## ZnH2O2, sheet
HSE06@PBE results
ionization energy: 5.65 eV